DFT results

r²SCAN gives Sn2GeSi7C2 (Cm) a mean distance from Ge to its nearest neighbour of 2.322 Å and a mean distance from Sn to its nearest neighbour of 2.221 Å.